Computed values

| Formula | Space group | Case | Theory | Remark | Highest saddle-point energy relative to the substitutional solute [eV] |
|---|---|---|---|---|---|
| Ta | P42/mnm | Mn migration by the interstitial mechanism | r2SCAN meta-GGA | this method missed its lab check | 3.45 |